Calculated properties

Within r²SCAN+rVV10, BeCs₂I₄ (#12) is found to have an energy of formation of -1.32 eV/atom. Cs16Ag7Bi8InBr48 (I4) was studied in HSEsol, where its energy of formation equals -1.24 eV/atom. Ag12Hg5PdGe6S24 (P1) was studied in r²SCANh, where its energy of formation equals -0.31 eV/atom. IrPTe (#198) was studied in r²SCAN+rVV10, where its energy of formation equals -0.59 eV/atom. Within r²SCAN+rVV10, In₉RbAs₈Te₂ (#131) is found to have an energy of formation of -0.46 eV/atom. Within r²SCAN+U+rVV10, Ti₃Y₂Cs₂O₁₀ (#14) is found to have an energy of formation of -3.31 eV/atom. Zn₂₇Ir₁₈Ru₁₉Mo₁₆ (#115) was studied in r²SCAN, where its energy of formation equals -0.13 eV/atom. Within r²SCAN+rVV10, Hf₈CsN₁₀ (#11) is found to have an energy of formation of -1.84 eV/atom. Within r²SCAN, Ba18Y11RhMo6O54 (P-1) is found to have an energy of formation of -3.11 eV/atom. AcTh3Ru4 (Pm) was studied in r²SCAN, where its energy of formation equals -0.39 eV/atom. Within rev-vdW-DF2, IrTe2 (P-3m1) is found to have an energy of formation of -0.24 eV/atom. Bi₁₅TlO₈F₃₂ (#1) was studied in r²SCAN+rVV10, where its energy of formation equals -2.36 eV/atom. Nb₃CaC₄ (#166) was studied in r²SCAN, where its energy of formation equals -0.41 eV/atom. Within r²SCAN+rVV10, Hf₆Ge₇Se₇ (#38) is found to have an energy of formation of -0.96 eV/atom. CoAsO₄ (#152) was studied in r²SCAN+U, where its energy of formation equals -1.23 eV/atom. Sn₃Si₂Te₆ (#167) was studied in HSE06, where its energy of formation equals -0.13 eV/atom. Cs₇SiAs₇S₁₅ (#1) was studied in r²SCAN+rVV10, where its energy of formation equals -0.79 eV/atom. Within r²SCAN+rVV10, tricobalt tetraselenide (Co₃Se₄) (#164) is found to have an energy of formation of -0.27 eV/atom. Measurements on Co0.75Se (alloy, γ) find a formation enthalpy of -71.4 kJ/mol (873 K result recalculated to 298 K with estimated heat capacity, isopiestic vapour pressure). Bi₂Ba₈O₁₁ (#14) was studied in r²SCAN, where its energy of formation equals -2.42 eV/atom. Within OFR2, Hf₉N₄S₈ (#164) is found to have an energy of formation of -1.71 eV/atom. InCsS₂ (#140) was studied in r²SCAN+rVV10, where its energy of formation equals -1.15 eV/atom. Al₃NbO₁₂P₂ (#20) was studied in r²SCAN, where its energy of formation equals -2.89 eV/atom. Within r²SCAN, tetragonal Ni₁₂P₅ is found to have an energy of formation of -0.48 eV/atom. Al₈Cd₈MgNa₆P₁₆ (#1) was studied in r²SCAN, where its energy of formation equals -0.54 eV/atom.